First-principles data

[DD-r2SCANH with spin-orbit coupling] CaCs2SiTe4 in I-42m, No. 121: excess of the smallest direct bandgap over the fundamental bandgap at the DD-r2SCANH level = 0.19 eV
[r2SCAN+rVV10] YNaSe2 in R-3m, No. 166: total magnetic moment per atom = 0.0 Bohr magnetons per atom
[GW (G0W0@r2SCAN)] RaSbO3 in Fm-3m, start: r²SCAN: calculated bandgap = 1.6 eV
[r2SCAN] Ru3ThC in Pm-3m, No. 221: bulk modulus = 236 GPa
[r2SCAN] Zn2AuIr3Sc2 in P4/mmm, No. 123, no spin: volume per atom = 16 Å³/atom
[r2SCAN] BeCsBr3 in R3m, No. 160: formation energy per atom = -1.5 eV/atom
[r2SCAN] Cu3K3P2 in R-3m, No. 166: high-frequency dielectric constant = 6.94
[r2SCAN+rVV10] In4Mg5Li6Cl20 in P21/c, No. 14: volume per atom = 21 Å³/atom
[PBE with independent particles and HSE06's gap, at 589 nm] Ag3Na3Sb2 in R-3m, No. 166, gap: HSE06, wavelength: 589, thickness: 500: refractive index at 589 nm = 4.96, birefringence (λ = 589 nm) = 1.353
[r2SCAN+rVV10] RbB2F7 in C2, No. 5: density = 2.65 g/cm³, E_compound − E_competing phases = 19 meV atom⁻¹, energy of cohesion = 5.12 eV/atom
[r2SCAN] Rh2Sn in Pnma: rms Fermi velocity = 3.12 10⁵ m/s
[HSE06 with spin-orbit coupling] AlHTe2 in Pm, No. 6: Rashba spin-orbit coupling parameter at the top of the valence band in HSE06 = 0.42 eV Å, overall uniaxial spin fraction at the conduction band minimum in HSE06 = 100 %, offset of the smallest direct gap above the band gap from the HSE06 hybrid functional with spin-orbit interaction = 0.05 eV, overall single-axis fraction of the VBM spin texture (HSE06) = 74 %, valley splitting at the valence band maximum (HSE06) = 0.000 meV
[GW (G0W0@r2SCAN)] GeHSeF in P21, start: r²SCAN: calculated bandgap = 2.0 eV
[PBEsol] RaGaReN4 in I-4: volume per atom = 18 Å³/atom
[r2SCAN] NbPt in Pmma: formation energy per atom = -0.7 eV/atom
[r2SCAN+rVV10] LaOs2GeSi in P4/nmm: volume per atom = 18 Å³/atom